| Compound | System | Method | Remark | Result |
|---|---|---|---|---|
| Ir(111), with a quarter layer of O in fcc hollows (2×2) | N atom (bonded to 3 C, and to Ir of the surface) of intact adsorbed NMe3, coverage 0.98 per nm² | r2SCAN on r2SCAN+rVV10 geometries | - | ground-state Bader charge of N -1.05 e; N Bader charge (core-hole state, incl. hole charge) -1.09 e; number of electrons gained by the adsorbate on core-hole formation from Bader analysis, which overestimates the charge transfer 0.41 |
| gas-phase dissociation Sn(vinyl)4⁻ → Sn(vinyl)3⁻ + C2H3 | - | ωB97M-V//ωB97X-D3(BJ) | not checked against measurements; the ion is at best metastable | dissociation energy at 0 K 0.91 eV |